| formula | symmetry | method | result |
|---|---|---|---|
| BaFeCuH6 | F-43m | r2SCAN meta-GGA | magnetization M 0.00 Bohr magnetons per atom |
| Li2SrTiO4 | I-42m | r2SCANh | V/N 11.9 A^3/atom |
| Mn3Fe3GeAs2 | P-62m | r2SCAN meta-GGA | E_f -0.19 eV atom⁻¹ |
| RaAgO2 | P4/mmm | r2SCAN meta-GGA | E_f -1.51 eV atom⁻¹ |